DFT results

La2MgSiO6 (R-3), (02-21) surface by r2SCAN meta-GGA => γ_surf 1.46 J m⁻²
FeV2O6 (P21/c) by r2SCAN+U => formation energy -2.18 eV/atom [measured: FeV2O6 (phase not stated): formation enthalpy = -1899 kJ/mol, or -2.187 eV/atom (298 K)]
Ag3Au3Ge10P12 (R3m) by r2SCAN+rVV10 => average volume per atom 19.4 Å³ per atom
K2NaAgAl4S8 (P21/c) by r2SCAN+rVV10 => r2SCAN phonon thermal conductivity in the a direction at 300 K from Boltzmann transport theory 0.86 W/m-K, r2SCAN lattice thermal conductivity κ_L in the b direction at 300 K from the phonon Boltzmann equation 0.66 W/m-K, lattice thermal conductivity along the c axis at 300 K (BTE, r2SCAN) 0.79 W/m-K, Λ_50 at 300 K (phonon BTE, r2SCAN) 3.3 nm, κ_L (avg., isotopically pure, 300 K, r2SCAN-BTE) 0.77 W/m-K, r2SCAN BTE 4ph share of heat-carrying phonon scattering at T = 300 K 18.3 %
Zr2Nb3In (P4/mmm) by r2SCAN meta-GGA => logarithmic average phonon frequency ω_log in r2SCAN 11.7 meV, λ_L (clean limit, r2SCAN) 57 nm, ξ_clean (r²SCAN) 22 nm, r2SCAN superconducting gap anisotropy on the Fermi surface 33 %, r2SCAN product λ⟨ω²⟩ of EPC constant and mean square phonon frequency 254 meV²
TaGe2P4 (R3m), (0001) surface by r2SCAN+D4 => work function 5.48 eV
Bi2S5 (Ama2) by r2SCAN+rVV10 => formation energy -0.20 eV/atom
Nb4C3O2 (R-3m) by isotropic Eliashberg theory in r2SCAN => superconducting transition temperature from isotropic Eliashberg theory 29.7 K
RbPrCdS3 (Cmcm) by HSE06 hybrid DFT => highest zone-centre vibrational wavenumber from HSE06, excluding the LO shift 294 cm-1, maximum IR mode intensity calculated with HSE06 737 km/mol per formula unit, ΣI_IR/V (all modes, HSE06) 10.57 km/mol per Å³, strongest IR line intensity normalized to the sum of all IR intensities, calculated with HSE06 39 %, ν (strongest IR line, HSE06) 159 cm-1
Sc7O2N5 (Immm) by r2SCAN meta-GGA => formation energy -2.55 eV/atom
B19 MoIr (Pmma), (100) surface by r2SCAN meta-GGA => γ_surf 2.68 J m⁻²
Hg2BiI (I-42d) by r2SCAN+rVV10 => theoretical band gap E_g 0.00 eV